Simulation summary

We ran r2SCAN+rVV10 on an unsupported 6-cation-layer HfO2 (001) slab cleaved from the tetragonal P42/nmc phase (indexed on a 3.6 × 3.6 × 5.2 Å cell, bare) (remark: not checked against measurements; the k-mesh can miss a band edge) and found that its ionization energy averaged over both surfaces is 7.68 eV, its depth of the conduction band minimum below the vacuum level, averaged over both faces is 3.45 eV and its calculated band gap Eg (counting any surface states) is 4.23 eV.
When a free-standing (11-20) film of 5 cation layers cut from wurtzite (P63mc) GaN (bare) is calculated with HSE06 on r2SCAN+rVV10 geometries (remark: not checked against measurements; the k-mesh can miss a band edge), the ionization energy averaged over both surfaces is 6.49 eV, the depth of the conduction band minimum below the vacuum level, averaged over both faces is 3.56 eV and the calculated band gap Eg (counting any surface states) is 2.93 eV.